Simulation summary

W₇Nb in P-4m2, tetragonal, ε_[100] = +1.6%, uniaxial / PBEsol / E_strain 6.045 meV per atom / axial stress under uniaxial loading (tensile positive) 8.117 GPa
MgHgSeTe in R3m, rhombohedral, -4.5% [1-100] uniaxial strain, lateral dimensions fixed / r2SCAN / E_strain 14.27 meV per atom / axial stress under uniaxial loading (tensile positive) -3.301 GPa
Cs₂MnNiI₆ in P-3m1, trigonal, -3.6% [1-100] uniaxial strain, lateral dimensions fixed / PET-OMat-S (machine-learned potential) / E_strain 3.178 meV per atom / axial stress under uniaxial loading (tensile positive) -0.784 GPa
PdSeS in Pca2₁, orthorhombic, ε_[010] = -3%, uniaxial / rev-vdW-DF2 / E_strain 0.835 meV per atom / axial stress under uniaxial loading (tensile positive) -0.387 GPa
ZnSnO₃ in C2/m, monoclinic, biaxially strained by +1.6% in the (100) plane, cell otherwise fixed / PBE / E_strain 5.006 meV per atom / ⟨σ∥⟩ (tension positive) 4.118 GPa
RhNi2Cu2Al5 in Cm, +3% shear strain between [001] and [010] / PET-OMat-S (machine-learned potential) / E_strain 2.271 meV per atom / shear stress 1.747 GPa
ThCoGa₄ in Cmcm, orthorhombic, ε_[001] = -4.5%, uniaxial / PET-OMat-S (machine-learned potential) / E_strain 12.71 meV per atom / axial stress under uniaxial loading (tensile positive) -4.966 GPa
SnSiO4 in P21, +0.8% biaxial strain in the (100) plane / MACE-MPA-0 (machine-learned potential) / E_strain 0.333 meV per atom / ⟨σ∥⟩ (tension positive) 0.373 GPa